| crystal | system | theory | remark | result |
|---|---|---|---|---|
| N on O's site in a stack of orthorhombic Hf0.5Zr0.5O2 between W(001) electrodes with 6.0 more O per nm² | in the electrode's outer plane at interface 1, at a site bonded to 1 W + 2 Zr, 7.5×10¹³ per cm² | hybrid DFT (HSE06) | one site in one model; the defect moves or rebonds away from this site; includes another atom's leaving its site | Bader effective charge of the N atom (negative = electrons gained) -1.52 e |
| vacancy left by removing one Ru atom from the hcp Ru(11-20) surface | bigger slab supercell, 160 atomic sites, without reconstruction | RPBE | not checked against measurements; uses lower magnetic states in which it wasn't relaxed; this ideal face wouldn't be stable in equilibrium | bulk-referenced formation energy 0.26 eV |
| In5 cluster on defective freestanding 1L-MoS2, with 1 of every 16 top-face S atoms missing | lowest-energy flat-lying configuration | r²SCAN+rVV10 | the flat form isn't level | minimum In–In distance within the cluster 3.06 Å; d_min to surface S 2.77 Å; net Bader charge of the cluster 1.42 e; net Hirshfeld spin moment of the cluster 0.8 Bohr magnetons; cluster–support adhesion energy, E_adh (gas-phase cluster fixed in the adsorbed geometry as reference, positive for binding) 4.67 eV |
| Ir self-diffusion along the coincidence interface of Ir(111) with Si-terminated 3C-SiC(111) | 4:3 surface unit cells, twist angle 30°, in-plane strain in SiC of 1.9% and 1.9% | DFT-PBEsol | the same calculation in r2SCAN missed its lab check; an idealized interface | Q = E_f + Em along [-101] (E_f = 0 if no defect must form) 3.97 eV; Q = E_f + Em along [1-21] (E_f = 0 if no defect must form) 3.97 eV; activation energy in the easiest direction minus the bulk value -0.73 eV |
| wurtzite Al0.67Sc0.33N with B on 16.7% of the cation sites | (0001) film at -3% biaxial strain, one quasi-random Al24Sc16B8N48 cell, uniform polarization reversal through the layered hexagonal structure | DFT (LDA) | the same calculation in r2SCAN+rVV10 missed its lab check; real films switch at far lower fields | forward-switching intrinsic Ec, from the steepest gradient of the energy–polarization path 30.9 MV/cm; intrinsic coercive field from the maximum slope of the switching path, backward 29.3 MV/cm |
| the gas-phase reaction SiH3Cl → SiHCl + H2 | - | ωB97M(2)//PBE0-D3(BJ) | - | 298 K reaction enthalpy 197.9 kJ mol⁻¹ |
| wurtzite AlN co-doped with Zn (8.33% of cation sites) and Si (8.33% of cation sites) | (0001) film, +1% biaxial strain, one Al40Zn4Si4N48 SQS | DFT (LDA) | the same calculation in r2SCAN+rVV10 missed its lab check | ε∞ perpendicular to c 4.63; ε∞,∥ 4.86 |
| the aqueous cleavage of the Si-H bond of SiH(SiH3)2-H (a cluster model of silicon) by water | 1 further explicit water, in pure water, direct path with no adduct | ωB97M-V/C-PCM//B3LYP-D4 | this method missed its lab check | Gibbs energy of activation at 25 °C taken as the largest increase from the reactants or any preceding minimum 166.7 kJ mol⁻¹; log10 of the Eyring rate constant per bond (s⁻¹) in pure water at 25 °C -16.4 |
| bare Mo(110) slab | tetrakis(dimethylamido)hafnium adsorbed on a full inhibitor layer of butylphosphonic acid (bound by BuPO3H2 → PC4H10O3* + ½ H2; 5.9 per nm²), less one molecule per cell,, 1.54 nm² supercell | r²SCAN+rVV10 | the reference layer relaxed to a lower form | d_min(H_molecule–H_inhibitor) 2.23 Å; Δz of the precursor's Hf from the undisturbed layer's top heavy atom, positive above it 3.2 Å; net Bader charge of the adsorbed molecule 0.01 e |
| gaseous SeF5⁻ | singlet, anion of: selenium pentafluoride | ωB97X-D3(BJ) | - | ZPE 0.295 eV; lowest normal-mode frequency (harmonic) 200 cm-1; ω_max (harmonic) 696 cm-1 |
| zinc interstitial in amorphous W2N | relaxed from the largest voids, site-averaged | DFT (r2SCAN) | not checked against measurements; a learned potential made the glass | solution energy with bulk zinc as the reference state 0.47 eV |
| wurtzite GaN co-doped with Zn (8.33% of cation sites) and Sn (8.33% of cation sites) | zero stress, single Ga40Zn4Sn4N48 SQS, monodomain state | DFT (r2SCAN) | the same calculation in r2SCAN+rVV10 missed its lab check | d33 3.2 pm/V; d31 -1.6 pm/V; d15 -3.4 pm/V; thin-film piezoelectric coefficient d33,f along c, substrate-clamped 2.35 pm/V |
| O interstitial in low-density amorphous InGaZnO4 (4.75 g/cm³) | site whose relaxed q = 0 state is a peroxy group, bonds in Å: first O to Ga 1.89 and In 2.15, second O to Zn 2.05 and In 2.22 | hybrid DFT (HSE06) | a learned potential made the glass; not checked against measurements, and a related check on crystals missed; one site in one model; includes a lasting rearrangement of the glass | (0/2-) CTL above the VBM 1.35 eV |
| a-SiO2 (4.1 OH/nm²) | surface O atom (bonded to Si, and to Hf of the adsorbate; 0.6 Å below the adsorbate-free surface's top heavy atom) beside reacted HfCp(NMe2)3 (turned into C11H24HfN3 (with H from the slab, on O)), at a coverage of 0.69/nm² | r²SCAN on r²SCAN+rVV10 geometries | one small patch, and a learned potential made the glass; the surface is metastable, as it has a lower form; other products may be lower | Bader charge on O in the ground state -1.50 e; O Bader charge (core-hole state, incl. hole charge) -0.85 e |
| AlAs | zirconium replacing aluminum, BTE-RTA, T = 300 K, q = +1, n_def = 1e20 cm⁻³, carrier-phonon scattering not included | r²SCAN + T-matrix and Boltzmann transport | this method missed its lab check on dopants that give free carriers; the defect's scattering is probably a little low | ν at 50% cumulative κL 1.7 THz; phonon MFP at 50% thermal conductivity accumulation 130 nm |
| O out-diffusion at the Al/Ni-terminated NiAl(110) surface | oxygen overlayer of 10.0 atoms/nm² (7 per cell), most loosely bound atom migrating from its most stable interstitial site in the top 2.15 Å to its most stable adsorption site, others left adsorbed | rev-vdW-DF2 | not checked against measurements; the saddle leads to a state with another adatom moved | overall activation energy (no ZPE) 0.93 eV; zero-point energy (ZPE) contribution to the activation barrier 0 eV; preexponential factor A at 300 °C 3.7e+12 s⁻¹ |
| wurtzite-type AlN with yttrium substituted on 8.33% of the cation sites | film orientation (0001), +2% biaxial strain, single quasi-random Al44Y4N48 supercell, mono-domain | DFT-PBEsol | the same calculation in r2SCAN+rVV10 missed its lab check | d33,f along the film normal 8.77 pm/V |
| isolated neutral Li–Sr atom pair | most stable electronic state found, E = 0 for the dissociated atoms | scalar-relativistic ωB97M-V | not checked against measurements | energy relative to the separated atoms at R = 2.4 Å 1.205 eV; energy relative to the separated atoms at R = 2.6 Å 0.601 eV; energy relative to the separated atoms at R = 2.8 Å 0.212 eV; energy relative to the separated atoms at R = 3 Å -0.018 eV |
| gas-phase reaction [Ga(NH2)]2 → 2 Ga(NH2) | - | a collision-limit estimate on PBE0-D3(BJ) | not checked against measurements | maximum possible log10 k∞ at 200 °C, k∞ in s⁻¹ 8.5; maximum possible log10 k∞ at 300 °C, k∞ in s⁻¹ 10.1; maximum possible log10 k∞ at 400 °C, k∞ in s⁻¹ 11.2 |
| fluorinated β-Ga2O3(010), with 11.6 F per nm² | reaction Ga(OCH3)* + F* + CH3OH(g) → Ga(OCH3)2* + HF(g) at a top Ga atom (originally bonded to 3 F and 2 O), 1.37 nm² cell | ωB97M-V//r²SCAN+rVV10 | not checked against measurements; the surface is metastable, as it has a lower form | reaction energy of the ligand uptake step -0.12 eV |
| gaseous MoCp2(OMe) | name: bis(cyclopentadienyl)(methoxo)molybdenum | ωB97M-V//ωB97X-D3(BJ) | not checked against measurements | vertical ionization energy 6.14 eV; adiabatic ionization energy 5.51 eV; vertical electron affinity 0.42 eV; adiabatic electron affinity (AEA) 0.78 eV; anion VDE 1.03 eV |
| formation of Rh(NH2)2Cl(CO)2 from RhCl(CO)2 and N2H4 by gas-phase oxidative addition | - | transition-state theory with Eckart tunneling on ωB97M-V//ωB97X-D3(BJ) | this method missed its lab check on rates; spin-contaminated; may be far slower at low pressure; the pair may be trapped as a complex | log10 k at 100 °C (high-pressure limit, k in cm³ molecule⁻¹ s⁻¹) -24.7; log10 k at 200 °C (high-pressure limit, k in cm³ molecule⁻¹ s⁻¹) -22.6; log10 k at 300 °C (high-pressure limit, k in cm³ molecule⁻¹ s⁻¹) -21.1; log10 k at 400 °C (high-pressure limit, k in cm³ molecule⁻¹ s⁻¹) -20.0 |
| Si4O5N2/Si(001) interface with a nearby oxygen vacancy | 4.7 Å into the amorphous Si4O5N2 from interface 1, total charge 0, reaction: among the atoms of Si-Si + a free H atom, a step that forms Si-H | LC-ωPBE | one path at one site in one model; not checked against measurements | energy of the final state relative to the neutral site alone and a free H atom -3.37 eV |
| interstitial H at the RhAl(110)/O-terminated α-quartz SiO2(0001) interface | interfacial solute density of one atom per 1.25 nm², 10:6 surface cells in coincidence at 0°, SiO2 side strained by 0.9% and -1.1% | RPBE | the same calculation in r2SCAN missed its lab check; an idealized interface, with no sites tried inside the SiO2; the partner has distorted; the conductor would break within itself first; the fracture surfaces are metastable; the bare oxygen-rich face may have a lower form | change in ideal work of separation per segregant atom, Rice-Wang thermodynamic model, segregant on the RhAl fracture surface (negative if embrittling) -0.14 eV |